LaY5Nb2O14 [C2/m] by r2SCAN -> mean La–neighbor distance (7 nearest neighbors) 2.550 Å, mean Y–neighbor distance (7 nearest neighbors) 2.375 Å
Nb₂Y₃La₃O₁₄ [C2] by r2SCAN -> mean La–neighbor distance (7 nearest neighbors) 2.506 Å, mean Y–neighbor distance (7 nearest neighbors) 2.397 Å